r2SCAN+rVV10 run on Ba2SiTe5 (Pnma) finished: mean Bader charge (Ba) = 1.40 e, mean Bader charge (Si) = 0.81 e, mean Bader charge (Te) = -0.72 e